Relaxed structures from a DFT study of the etch step (*Ge)2Ge(OH)2 + H2O(g) + H2O(g) → (*Ge)Ge(OH)3 + *GeH + H2O(g) (H2O breaking the Ge-Ge back bond, with a second H2O as the proton's relay; once the site has reacted with 1 H2O) on Ge(111), with one H on each top Ge atom

They can include metastable forms, forms that only their symmetry keeps from distorting, and reference structures, such as a clean host or a free molecule. Many lattices were held, and may come from another functional. Learned potentials proposed many of the starting structures, and made any amorphous part.

A slab (54 Ge, 20 H and 2 O atoms), relaxed in r2SCAN+rVV10 with the first 27 atoms held:
76
Lattice="11.9997 0 0 -5.9999 10.3921 0 0 0 25" pbc="T T F"
H 0 0 6
H 4 0 6
H 8 0 6
H -2 3.464 6
H 2 3.464 6
H 6 3.464 6
H -4 6.928 6
H 0 6.928 6
H 4 6.928 6
Ge 0 0 7.541
Ge 4 0 7.541
Ge 8 0 7.541
Ge -2 3.464 7.541
Ge 2 3.464 7.541
Ge 6 3.464 7.541
Ge -4 6.928 7.541
Ge 0 6.928 7.541
Ge 4 6.928 7.541
Ge 0 2.309 8.358
Ge 4 2.309 8.358
Ge 8 2.309 8.358
Ge -2 5.773 8.358
Ge 2 5.773 8.358
Ge 6 5.773 8.358
Ge -4 9.237 8.358
Ge 0 9.237 8.358
Ge 4 9.237 8.358
Ge 4.001 2.237 10.749
Ge 0.002 2.318 10.795
Ge 8.005 2.322 10.793
Ge -1.998 5.783 10.797
Ge 2.012 5.769 10.799
Ge 5.988 5.765 10.798
Ge -4.028 9.21 10.815
Ge 0.033 9.214 10.815
Ge 4.001 9.243 10.814
Ge 4 4.528 11.501
Ge 1.994 1.142 11.596
Ge 6.015 1.146 11.593
Ge 10.003 1.167 11.617
Ge 0.005 4.63 11.615
Ge 8.001 4.633 11.615
Ge -1.995 8.093 11.62
Ge 2.042 8.064 11.694
Ge 5.963 8.062 11.692
Ge 4.007 4.542 13.899
Ge 5.977 1.246 14.025
Ge 2.036 1.251 14.028
H 4.006 6.079 14
Ge 10.003 1.204 14.059
Ge 0.004 4.676 14.06
Ge 8.008 4.676 14.06
Ge -1.992 8.135 14.062
Ge 1.986 8.164 14.168
Ge 6.032 8.165 14.165
Ge 0.062 0.119 14.831
Ge 4.006 0.062 14.833
Ge 7.95 0.116 14.834
Ge -1.992 3.515 14.844
Ge 2.018 3.547 14.831
Ge 5.997 3.541 14.828
Ge -3.97 6.974 14.884
Ge -0.012 6.975 14.884
Ge 4.011 7.594 15.466
H 4.011 0.073 16.383
H 0.086 0.182 16.382
H 7.929 0.181 16.384
H -1.99 3.501 16.395
H 2.085 3.522 16.375
H 5.933 3.518 16.371
O 4.003 6.063 16.411
H -3.921 6.936 16.432
H -0.059 6.935 16.431
H 4.056 9.569 16.794
O 4.006 8.62 16.955
H 4.009 6.318 17.343

A slab (54 Ge, 20 H and 2 O atoms), relaxed in r2SCAN+rVV10 with the first 27 atoms held:
76
Lattice="11.9997 0 0 -5.9999 10.3921 0 0 0 25" pbc="T T F"
H 0 0 6
H 4 0 6
H 8 0 6
H -2 3.464 6
H 2 3.464 6
H 6 3.464 6
H -4 6.928 6
H 0 6.928 6
H 4 6.928 6
Ge 0 0 7.541
Ge 4 0 7.541
Ge 8 0 7.541
Ge -2 3.464 7.541
Ge 2 3.464 7.541
Ge 6 3.464 7.541
Ge -4 6.928 7.541
Ge 0 6.928 7.541
Ge 4 6.928 7.541
Ge 0 2.309 8.358
Ge 4 2.309 8.358
Ge 8 2.309 8.358
Ge -2 5.773 8.358
Ge 2 5.773 8.358
Ge 6 5.773 8.358
Ge -4 9.237 8.358
Ge 0 9.237 8.358
Ge 4 9.237 8.358
Ge -0.058 9.272 10.75
Ge 0.014 2.302 10.798
Ge 3.997 2.341 10.816
Ge 8.017 2.304 10.795
Ge -1.983 5.765 10.792
Ge 2.004 5.787 10.797
Ge 6.011 5.768 10.813
Ge -4.031 9.221 10.814
Ge 3.995 9.229 10.799
Ge 1.929 8.126 11.501
Ge 2.015 1.144 11.622
Ge 10.018 1.143 11.618
Ge 6.005 1.166 11.597
Ge 0.021 4.609 11.615
Ge 8.021 4.611 11.616
Ge -2.007 8.075 11.596
Ge 4.009 4.658 11.684
Ge 5.973 8.054 11.691
Ge 1.938 8.121 13.899
Ge 6.072 1.075 14.029
H 3.269 7.354 14.01
Ge -1.907 8.046 14.027
Ge 2.053 1.118 14.065
Ge 10.061 1.122 14.064
Ge 0.058 4.584 14.059
Ge 8.058 4.598 14.057
Ge 4.061 4.557 14.159
Ge 6.095 8.05 14.165
Ge -1.946 3.434 14.844
Ge 6.086 3.358 14.807
Ge 0.082 6.893 14.825
Ge -1.937 10.346 14.833
Ge 2.073 10.34 14.831
Ge 2.038 3.413 14.882
Ge -3.867 6.908 14.857
Ge -5.94 10.374 14.887
Ge 4.589 6.591 15.457
H 0.055 0.042 16.435
H 6.131 3.309 16.366
H -1.953 3.441 16.395
H 1.99 3.396 16.431
H -3.785 6.897 16.4
H 0.103 6.959 16.368
O 3.314 7.424 16.417
H -1.924 10.344 16.383
H 2.019 10.29 16.373
H 5.953 5.206 16.817
O 5.526 6.065 16.915
H 3.514 7.235 17.344

A slab (54 Ge, 20 H and 2 O atoms), relaxed in r2SCAN+rVV10 with the first 27 atoms held:
76
Lattice="11.9997 0 0 -5.9999 10.3921 0 0 0 25" pbc="T T F"
H 0 0 6
H 4 0 6
H 8 0 6
H -2 3.464 6
H 2 3.464 6
H 6 3.464 6
H -4 6.928 6
H 0 6.928 6
H 4 6.928 6
Ge 0 0 7.541
Ge 4 0 7.541
Ge 8 0 7.541
Ge -2 3.464 7.541
Ge 2 3.464 7.541
Ge 6 3.464 7.541
Ge -4 6.928 7.541
Ge 0 6.928 7.541
Ge 4 6.928 7.541
Ge 0 2.309 8.358
Ge 4 2.309 8.358
Ge 8 2.309 8.358
Ge -2 5.773 8.358
Ge 2 5.773 8.358
Ge 6 5.773 8.358
Ge -4 9.237 8.358
Ge 0 9.237 8.358
Ge 4 9.237 8.358
Ge -3.937 9.272 10.748
Ge -0.005 2.312 10.796
Ge 4.008 2.348 10.815
Ge 7.991 2.304 10.796
Ge -1.998 5.761 10.796
Ge 1.993 5.769 10.815
Ge 5.999 5.773 10.798
Ge 0.031 9.229 10.812
Ge 4 9.236 10.797
Ge 6.067 8.119 11.473
Ge 2.006 1.167 11.591
Ge 5.994 1.151 11.622
Ge 9.994 1.151 11.611
Ge -0.004 4.612 11.649
Ge 7.995 4.612 11.615
Ge -1.985 8.074 11.59
Ge 3.993 4.659 11.701
Ge 2.028 8.058 11.686
Ge 6.109 8.125 13.864
Ge 1.964 1.107 14.019
Ge -2.059 8.057 14.017
Ge 5.965 1.132 14.065
Ge 9.956 1.133 14.054
Ge -0.024 4.598 14.1
Ge 7.963 4.583 14.059
H 4.784 7.369 14.083
Ge 3.948 4.553 14.178
Ge 1.917 8.067 14.156
Ge 7.961 6.897 14.811
Ge -2.042 10.355 14.824
Ge 5.962 10.357 14.792
Ge 1.938 3.359 14.883
Ge 5.983 3.425 14.889
Ge 9.967 3.438 14.854
Ge -0.111 6.918 14.871
Ge 1.961 10.387 14.879
Ge 3.393 6.586 15.464
H 5.993 10.267 16.343
H 7.978 0.049 16.428
H 1.907 3.217 16.418
H 6.047 3.398 16.437
H 9.954 3.425 16.404
H -0.229 6.963 16.409
H 7.91 6.977 16.356
H 5.033 8.032 16.357
H -2.053 10.348 16.374
O 2.283 5.861 16.691
O 4.497 7.301 16.687
H 2.486 6.257 17.547

A slab (54 Ge, 24 H and 4 O atoms), relaxed in r2SCAN+rVV10 with the first 27 atoms held:
82
Lattice="11.9997 0 0 -5.9999 10.3921 0 0 0 27.5" pbc="T T F"
H 0 0 6
H 4 0 6
H 8 0 6
H -2 3.464 6
H 2 3.464 6
H 6 3.464 6
H -4 6.928 6
H 0 6.928 6
H 4 6.928 6
Ge 0 0 7.541
Ge 4 0 7.541
Ge 8 0 7.541
Ge -2 3.464 7.541
Ge 2 3.464 7.541
Ge 6 3.464 7.541
Ge -4 6.928 7.541
Ge 0 6.928 7.541
Ge 4 6.928 7.541
Ge 0 2.309 8.358
Ge 4 2.309 8.358
Ge 8 2.309 8.358
Ge -2 5.773 8.358
Ge 2 5.773 8.358
Ge 6 5.773 8.358
Ge -4 9.237 8.358
Ge 0 9.237 8.358
Ge 4 9.237 8.358
Ge 4.006 2.245 10.75
Ge -0.003 2.329 10.798
Ge 8.001 2.321 10.792
Ge -1.994 5.775 10.797
Ge 2.002 5.768 10.81
Ge 5.991 5.759 10.797
Ge -4.024 9.219 10.795
Ge 0.036 9.212 10.816
Ge 3.986 9.242 10.818
Ge 3.997 4.537 11.511
Ge 1.994 1.146 11.574
Ge 6.014 1.144 11.594
Ge 10 1.169 11.616
Ge 8.004 4.63 11.62
Ge -2.002 8.092 11.582
Ge 5.967 8.068 11.647
Ge 0.002 4.633 11.659
Ge 2.035 8.057 11.734
Ge 4.006 4.518 13.915
Ge 5.995 1.229 14.024
Ge 2.065 1.258 13.991
H 4.002 6.066 14.048
Ge -1.98 8.129 14.003
Ge 10.003 1.212 14.057
Ge 0.005 4.674 14.12
Ge 8.009 4.674 14.066
Ge 6.074 8.197 14.097
Ge 1.972 8.139 14.237
Ge 4.014 0.042 14.801
Ge 0.085 0.141 14.774
Ge 6.007 3.525 14.833
Ge 7.971 0.107 14.857
Ge -2 3.512 14.871
Ge 2.018 3.52 14.854
Ge -3.957 6.988 14.852
Ge -0.053 6.973 14.936
Ge 4.094 7.599 15.406
H 0.122 0.166 16.335
H 4.002 0.034 16.353
H 7.932 0.234 16.402
H 2.136 3.37 16.38
H 5.942 3.492 16.376
H 9.974 3.479 16.419
O 4.322 6.124 16.448
H -3.923 6.99 16.401
H -0.329 7.069 16.445
H 4.588 9.513 16.779
O 4.067 8.706 16.876
H 2.586 5.621 17.015
O 1.631 5.687 17.175
H 4.606 6.46 17.31
H 1.536 6.549 17.623
H 2.535 8.622 17.822
H 1.047 8.96 18.056
O 1.715 8.296 18.245

A slab (54 Ge, 24 H and 4 O atoms), relaxed in r2SCAN+rVV10 with the first 27 atoms held:
82
Lattice="11.9997 0 0 -5.9999 10.3921 0 0 0 27.5" pbc="T T F"
H 0 0 6
H 4 0 6
H 8 0 6
H -2 3.464 6
H 2 3.464 6
H 6 3.464 6
H -4 6.928 6
H 0 6.928 6
H 4 6.928 6
Ge 0 0 7.541
Ge 4 0 7.541
Ge 8 0 7.541
Ge -2 3.464 7.541
Ge 2 3.464 7.541
Ge 6 3.464 7.541
Ge -4 6.928 7.541
Ge 0 6.928 7.541
Ge 4 6.928 7.541
Ge 0 2.309 8.358
Ge 4 2.309 8.358
Ge 8 2.309 8.358
Ge -2 5.773 8.358
Ge 2 5.773 8.358
Ge 6 5.773 8.358
Ge -4 9.237 8.358
Ge 0 9.237 8.358
Ge 4 9.237 8.358
Ge 0.012 2.321 10.792
Ge 4 2.282 10.769
Ge 8.007 2.314 10.785
Ge 5.986 5.748 10.815
Ge -1.984 5.769 10.796
Ge 2.01 5.766 10.799
Ge -4.049 9.199 10.831
Ge -0.013 9.242 10.772
Ge 3.988 9.236 10.811
Ge 2.004 1.137 11.583
Ge 6.01 1.154 11.584
Ge 10.014 1.164 11.592
Ge 0.018 4.624 11.647
Ge 3.997 4.568 11.607
Ge 8.013 4.619 11.609
Ge -2.001 8.084 11.588
Ge 1.976 8.089 11.584
Ge 5.928 8.033 11.737
Ge 2.099 1.243 14.001
Ge 6.029 1.195 14.012
Ge 10.063 1.2 14.024
Ge 4.077 4.547 14.038
Ge 8.053 4.641 14.046
Ge -1.897 8.107 14.007
Ge 1.961 8.175 14.006
Ge 0.066 4.655 14.102
Ge 6.162 8.179 14.256
H 4.144 6.038 14.4
H 3.27 7.512 14.441
Ge 4.05 0.018 14.808
Ge 8.033 0.076 14.769
Ge 0.117 0.153 14.83
Ge -1.945 3.497 14.843
Ge 6.077 3.464 14.846
Ge 2.068 3.502 14.88
Ge -3.824 6.937 14.855
Ge 0.058 6.967 14.873
H 8.01 0.086 16.329
H 4.047 0.018 16.357
H 0.078 0.267 16.377
H 2.076 3.318 16.409
H 6.091 3.352 16.386
H -1.975 3.457 16.392
H -3.721 6.862 16.394
H -0.058 7.064 16.406
Ge 5.123 7.579 16.415
H 3.303 9.068 16.655
O 5.011 5.839 16.854
O 2.152 5.806 16.992
H 3.067 5.486 17.053
O 3.614 8.269 17.103
H 2.277 6.752 17.163
O 6.363 8.111 17.598
H 5.539 5.717 17.653
H 6.006 8.833 18.128

A slab (54 Ge, 24 H and 4 O atoms), relaxed in r2SCAN+rVV10 with the first 27 atoms held:
82
Lattice="11.9997 0 0 -5.9999 10.3921 0 0 0 27.5" pbc="T T F"
H 0 0 6
H 4 0 6
H 8 0 6
H -2 3.464 6
H 2 3.464 6
H 6 3.464 6
H -4 6.928 6
H 0 6.928 6
H 4 6.928 6
Ge 0 0 7.541
Ge 4 0 7.541
Ge 8 0 7.541
Ge -2 3.464 7.541
Ge 2 3.464 7.541
Ge 6 3.464 7.541
Ge -4 6.928 7.541
Ge 0 6.928 7.541
Ge 4 6.928 7.541
Ge 0 2.309 8.358
Ge 4 2.309 8.358
Ge 8 2.309 8.358
Ge -2 5.773 8.358
Ge 2 5.773 8.358
Ge 6 5.773 8.358
Ge -4 9.237 8.358
Ge 0 9.237 8.358
Ge 4 9.237 8.358
Ge 3.999 2.233 10.741
Ge -0.002 2.322 10.796
Ge 8.008 2.319 10.795
Ge -1.997 5.781 10.797
Ge 2.014 5.768 10.8
Ge 5.989 5.761 10.798
Ge -4.026 9.215 10.81
Ge 0.034 9.213 10.814
Ge 4.001 9.247 10.818
Ge 4.001 4.518 11.493
Ge 1.992 1.146 11.59
Ge 6.011 1.147 11.583
Ge 10.006 1.168 11.635
Ge 0.006 4.633 11.622
Ge 8.003 4.63 11.618
Ge -1.997 8.093 11.61
Ge 2.042 8.065 11.699
Ge 5.968 8.064 11.681
Ge 4.014 4.554 13.893
H 4.003 6.103 13.92
Ge 2.033 1.261 14.019
Ge 5.983 1.257 14.007
Ge -1.995 8.15 14.048
Ge 10.007 1.209 14.083
Ge 0.005 4.683 14.069
Ge 8.014 4.68 14.065
Ge 6.05 8.189 14.149
Ge 1.976 8.173 14.181
Ge 0.067 0.131 14.85
Ge 4.01 0.079 14.816
Ge 7.949 0.132 14.841
Ge 6 3.549 14.827
Ge 2.024 3.556 14.829
Ge -1.99 3.522 14.858
Ge -3.967 6.983 14.878
Ge -0.029 6.983 14.885
Ge 4.036 7.579 15.407
H 4.019 0.076 16.369
H 0.141 0.189 16.396
H 7.866 0.25 16.382
H -1.988 3.518 16.408
H 2.102 3.516 16.37
H 5.931 3.512 16.369
O 4.253 6.127 16.419
H -3.921 6.957 16.427
H -0.116 6.955 16.428
O 3.917 8.867 16.734
H 3.479 6.011 17.024
H 4.648 8.747 17.354
H 2.466 8.776 17.696
O 2.011 5.887 17.938
H 0.939 8.989 17.873
H 1.775 6.827 18.135
O 1.692 8.526 18.254
H 2.109 5.456 18.793

A slab (54 Ge, 24 H and 4 O atoms), relaxed in r2SCAN+rVV10 with the first 27 atoms held:
82
Lattice="11.9997 0 0 -5.9999 10.3921 0 0 0 27.5" pbc="T T F"
H 0 0 6
H 4 0 6
H 8 0 6
H -2 3.464 6
H 2 3.464 6
H 6 3.464 6
H -4 6.928 6
H 0 6.928 6
H 4 6.928 6
Ge 0 0 7.541
Ge 4 0 7.541
Ge 8 0 7.541
Ge -2 3.464 7.541
Ge 2 3.464 7.541
Ge 6 3.464 7.541
Ge -4 6.928 7.541
Ge 0 6.928 7.541
Ge 4 6.928 7.541
Ge 0 2.309 8.358
Ge 4 2.309 8.358
Ge 8 2.309 8.358
Ge -2 5.773 8.358
Ge 2 5.773 8.358
Ge 6 5.773 8.358
Ge -4 9.237 8.358
Ge 0 9.237 8.358
Ge 4 9.237 8.358
Ge 3.998 2.229 10.741
Ge -0.003 2.322 10.795
Ge 8.003 2.323 10.793
Ge -1.997 5.782 10.796
Ge 2.016 5.766 10.799
Ge 5.985 5.757 10.797
Ge -4.03 9.21 10.816
Ge 0.035 9.214 10.814
Ge 3.998 9.243 10.816
Ge 4 4.512 11.494
Ge 1.99 1.143 11.592
Ge 6.011 1.147 11.587
Ge 10 1.169 11.62
Ge 0.006 4.635 11.619
Ge 8.002 4.635 11.617
Ge -1.996 8.094 11.613
Ge 2.04 8.064 11.698
Ge 5.961 8.058 11.688
Ge 4.016 4.57 13.893
H 4.038 6.118 13.888
Ge 2.052 1.278 14.025
Ge 5.988 1.263 14.012
Ge 10 1.218 14.063
Ge 0.003 4.689 14.065
Ge 8.012 4.685 14.063
Ge -1.989 8.149 14.053
Ge 1.994 8.17 14.178
Ge 6.046 8.177 14.162
Ge 0.07 0.14 14.807
Ge 4.02 0.077 14.821
Ge 7.953 0.126 14.838
Ge 2.025 3.577 14.835
Ge 5.998 3.558 14.827
Ge -1.99 3.527 14.852
Ge -3.959 6.985 14.888
Ge -0.015 6.989 14.885
Ge 4.032 7.58 15.451
H 4.027 0.078 16.373
H 0.093 0.187 16.368
H 7.895 0.244 16.382
H -1.989 3.512 16.401
H 2.098 3.544 16.376
H 5.933 3.523 16.369
O 4.078 6.053 16.356
H -3.913 6.953 16.435
H -0.083 6.953 16.431
H 4.621 9.447 16.835
O 3.95 8.753 16.861
H 3.392 6.034 17.072
H 2.541 8.815 17.866
H 1.012 9.051 17.945
O 2.063 5.949 18.151
H 1.826 6.896 18.31
O 1.736 8.597 18.388
H 2.324 5.603 19.009

A slab (54 Ge, 24 H and 4 O atoms), relaxed in r2SCAN+rVV10 with the first 27 atoms held:
82
Lattice="11.9997 0 0 -5.9999 10.3921 0 0 0 27.5" pbc="T T F"
H 0 0 6
H 4 0 6
H 8 0 6
H -2 3.464 6
H 2 3.464 6
H 6 3.464 6
H -4 6.928 6
H 0 6.928 6
H 4 6.928 6
Ge 0 0 7.541
Ge 4 0 7.541
Ge 8 0 7.541
Ge -2 3.464 7.541
Ge 2 3.464 7.541
Ge 6 3.464 7.541
Ge -4 6.928 7.541
Ge 0 6.928 7.541
Ge 4 6.928 7.541
Ge 0 2.309 8.358
Ge 4 2.309 8.358
Ge 8 2.309 8.358
Ge -2 5.773 8.358
Ge 2 5.773 8.358
Ge 6 5.773 8.358
Ge -4 9.237 8.358
Ge 0 9.237 8.358
Ge 4 9.237 8.358
Ge 4 2.239 10.745
Ge -0.003 2.316 10.794
Ge 8.007 2.316 10.796
Ge -1.998 5.779 10.796
Ge 2.011 5.769 10.797
Ge 5.99 5.766 10.798
Ge -4.025 9.214 10.812
Ge 0.026 9.216 10.813
Ge 4 9.246 10.817
Ge 4.001 4.529 11.497
Ge 1.994 1.146 11.589
Ge 6.01 1.148 11.588
Ge 10.004 1.166 11.638
Ge 0.005 4.628 11.614
Ge 8 4.629 11.614
Ge -1.998 8.089 11.618
Ge 2.035 8.068 11.688
Ge 5.967 8.067 11.687
Ge 4.003 4.539 13.898
Ge 5.981 1.249 14.016
Ge 2.022 1.252 14.016
H 4.004 6.088 13.973
Ge 10.009 1.203 14.087
Ge -0.001 4.681 14.058
Ge 8.008 4.678 14.059
Ge -1.994 8.145 14.06
Ge 1.969 8.171 14.162
Ge 6.045 8.187 14.157
Ge 4.003 0.077 14.818
Ge 7.95 0.122 14.841
Ge -1.994 3.52 14.849
Ge 2.011 3.546 14.826
Ge 5.997 3.545 14.824
Ge 0.064 0.126 14.865
Ge -3.971 6.979 14.879
Ge -0.021 6.976 14.886
Ge 4.016 7.579 15.397
H 4.008 0.081 16.371
H 0.15 0.198 16.406
H 7.877 0.204 16.387
H -1.993 3.524 16.401
H 2.079 3.521 16.369
H 5.933 3.517 16.368
O 4.023 6.073 16.382
H -3.926 6.941 16.429
H -0.07 6.932 16.431
O 4.08 8.834 16.738
H 3.185 8.925 17.124
H 4.107 6.3 17.324
H 4.566 8.044 18.233
O 1.838 8.32 18.274
H 1.271 8.899 18.791
H 2.476 7.936 18.898
O 4.391 7.39 18.953
H 5.192 7.326 19.479

A slab (54 Ge, 24 H and 4 O atoms), relaxed in r2SCAN+rVV10 with the first 27 atoms held:
82
Lattice="11.9997 0 0 -5.9999 10.3921 0 0 0 27.5" pbc="T T F"
H 0 0 6
H 4 0 6
H 8 0 6
H -2 3.464 6
H 2 3.464 6
H 6 3.464 6
H -4 6.928 6
H 0 6.928 6
H 4 6.928 6
Ge 0 0 7.541
Ge 4 0 7.541
Ge 8 0 7.541
Ge -2 3.464 7.541
Ge 2 3.464 7.541
Ge 6 3.464 7.541
Ge -4 6.928 7.541
Ge 0 6.928 7.541
Ge 4 6.928 7.541
Ge 0 2.309 8.358
Ge 4 2.309 8.358
Ge 8 2.309 8.358
Ge -2 5.773 8.358
Ge 2 5.773 8.358
Ge 6 5.773 8.358
Ge -4 9.237 8.358
Ge 0 9.237 8.358
Ge 4 9.237 8.358
Ge 4.001 2.239 10.746
Ge -0.001 2.323 10.794
Ge 8.005 2.321 10.795
Ge -1.999 5.783 10.797
Ge 2.008 5.764 10.798
Ge 5.989 5.767 10.797
Ge -4.026 9.216 10.81
Ge 0.029 9.213 10.815
Ge 4 9.244 10.813
Ge 4.001 4.53 11.498
Ge 1.993 1.147 11.59
Ge 6.012 1.147 11.591
Ge 10.005 1.168 11.619
Ge 0.001 4.632 11.628
Ge 8 4.633 11.617
Ge -2 8.094 11.615
Ge 2.04 8.061 11.687
Ge 5.967 8.069 11.681
Ge 4.001 4.538 13.898
Ge 2.027 1.255 14.017
Ge 5.965 1.258 14.022
H 3.98 6.087 13.982
Ge 10.013 1.211 14.061
Ge -0.004 4.686 14.076
Ge 8.006 4.684 14.062
Ge -2 8.143 14.054
Ge 6.041 8.191 14.147
Ge 1.965 8.152 14.163
Ge 0.064 0.129 14.849
Ge 3.997 0.069 14.825
Ge 7.949 0.119 14.795
Ge 2.01 3.544 14.831
Ge 5.997 3.553 14.832
Ge -2 3.519 14.851
Ge -3.978 6.985 14.881
Ge -0.037 6.983 14.905
Ge 4.025 7.584 15.417
H 4.002 0.077 16.375
H 0.112 0.191 16.393
H 7.925 0.173 16.357
H -2.01 3.496 16.4
H 2.092 3.506 16.373
H 5.929 3.518 16.374
O 4.188 6.075 16.385
H -3.941 6.952 16.43
H -0.081 6.963 16.446
H 3.397 9.454 16.77
O 4.036 8.734 16.856
H 2.358 5.625 17.294
H 4.351 6.304 17.324
O 1.704 5.804 17.984
H 4.122 7.916 18.391
H 2.246 6.215 18.67
O 4.169 7.123 18.971
H 4.903 7.268 19.574

A slab (54 Ge, 22 H and 3 O atoms), relaxed in r2SCAN+rVV10 with the first 27 atoms held:
79
Lattice="11.9997 0 0 -5.9999 10.3921 0 0 0 27.5" pbc="T T F"
H 0 0 6
H 4 0 6
H 8 0 6
H -2 3.464 6
H 2 3.464 6
H 6 3.464 6
H -4 6.928 6
H 0 6.928 6
H 4 6.928 6
Ge 0 0 7.541
Ge 4 0 7.541
Ge 8 0 7.541
Ge -2 3.464 7.541
Ge 2 3.464 7.541
Ge 6 3.464 7.541
Ge -4 6.928 7.541
Ge 0 6.928 7.541
Ge 4 6.928 7.541
Ge 0 2.309 8.358
Ge 4 2.309 8.358
Ge 8 2.309 8.358
Ge -2 5.773 8.358
Ge 2 5.773 8.358
Ge 6 5.773 8.358
Ge -4 9.237 8.358
Ge 0 9.237 8.358
Ge 4 9.237 8.358
Ge -0.008 2.316 10.789
Ge 3.998 2.304 10.776
Ge 7.992 2.314 10.792
Ge -2.008 5.771 10.795
Ge 2.005 5.759 10.817
Ge 5.993 5.784 10.795
Ge 0.052 9.208 10.837
Ge 4.027 9.237 10.808
Ge -3.96 9.257 10.758
Ge 5.993 1.149 11.591
Ge 1.995 1.16 11.584
Ge 9.993 1.16 11.606
Ge -0.01 4.62 11.624
Ge 4.003 4.595 11.617
Ge 7.987 4.622 11.613
Ge -1.992 8.083 11.599
Ge 6.063 8.112 11.558
Ge 2.08 8.042 11.735
Ge 1.927 1.159 14.007
Ge 5.905 1.202 14.021
Ge 9.957 1.183 14.046
Ge -2.116 8.094 14.031
Ge 6.007 8.163 13.968
Ge 3.918 4.503 14.052
Ge -0.046 4.636 14.068
Ge 7.942 4.631 14.057
H 4.662 7.487 14.199
Ge 1.871 8.149 14.258
H 3.883 5.973 14.497
Ge 3.923 0.012 14.814
Ge 11.952 0.02 14.825
Ge 7.902 0.122 14.828
Ge 9.948 3.488 14.842
Ge 7.898 6.938 14.839
Ge 1.915 3.419 14.862
Ge 5.95 3.477 14.856
Ge -0.163 6.941 14.868
Ge 2.995 7.411 16.325
H 0.01 0.025 16.369
H 3.937 0.017 16.364
H 7.91 0.267 16.38
H 1.903 3.266 16.395
H 5.97 3.432 16.402
H 9.962 3.474 16.393
H -0.233 6.896 16.414
H 7.924 6.964 16.385
O 4.725 7.754 16.636
O 2.701 5.717 16.81
H 1.977 9.135 17.537
H 2.101 5.727 17.567
H 4.847 7.809 17.593
O 2.115 8.191 17.679

A slab (54 Ge, 22 H and 3 O atoms), relaxed in r2SCAN+rVV10 with the first 27 atoms held:
79
Lattice="11.9997 0 0 -5.9999 10.3921 0 0 0 27.5" pbc="T T F"
H 0 0 6
H 4 0 6
H 8 0 6
H -2 3.464 6
H 2 3.464 6
H 6 3.464 6
H -4 6.928 6
H 0 6.928 6
H 4 6.928 6
Ge 0 0 7.541
Ge 4 0 7.541
Ge 8 0 7.541
Ge -2 3.464 7.541
Ge 2 3.464 7.541
Ge 6 3.464 7.541
Ge -4 6.928 7.541
Ge 0 6.928 7.541
Ge 4 6.928 7.541
Ge 0 2.309 8.358
Ge 4 2.309 8.358
Ge 8 2.309 8.358
Ge -2 5.773 8.358
Ge 2 5.773 8.358
Ge 6 5.773 8.358
Ge -4 9.237 8.358
Ge 0 9.237 8.358
Ge 4 9.237 8.358
Ge -0.008 2.315 10.79
Ge 3.997 2.305 10.776
Ge 7.993 2.314 10.792
Ge -2.006 5.771 10.796
Ge 2.003 5.759 10.817
Ge 5.993 5.783 10.795
Ge 0.052 9.21 10.837
Ge 4.028 9.236 10.807
Ge -3.959 9.257 10.758
Ge 1.995 1.159 11.584
Ge 5.993 1.151 11.59
Ge 9.993 1.159 11.607
Ge -0.01 4.619 11.629
Ge 4.001 4.597 11.616
Ge 7.988 4.623 11.613
Ge -1.99 8.084 11.6
Ge 6.065 8.111 11.555
Ge 2.08 8.043 11.732
Ge 1.927 1.155 14.009
Ge 5.903 1.205 14.02
Ge 9.956 1.181 14.047
Ge -2.113 8.094 14.031
Ge 6.01 8.158 13.965
Ge 3.915 4.504 14.052
Ge -0.046 4.633 14.074
Ge 7.941 4.63 14.057
H 4.67 7.471 14.189
Ge 1.873 8.149 14.254
H 3.869 5.975 14.496
Ge 3.925 0.012 14.814
Ge 11.951 0.014 14.825
Ge 7.899 0.123 14.827
Ge 9.946 3.486 14.844
Ge 7.902 6.937 14.838
Ge 1.916 3.415 14.864
Ge 5.947 3.48 14.858
Ge -0.161 6.941 14.866
Ge 2.998 7.405 16.32
H 0.008 0.019 16.37
H 3.942 0.017 16.365
H 7.907 0.27 16.379
H 1.909 3.261 16.397
H 5.968 3.432 16.405
H 9.952 3.466 16.395
H -0.231 6.902 16.413
H 7.927 6.964 16.384
O 4.734 7.724 16.625
O 2.697 5.715 16.816
H 1.978 9.139 17.519
H 2.072 5.731 17.552
H 4.864 7.75 17.582
O 2.127 8.198 17.672
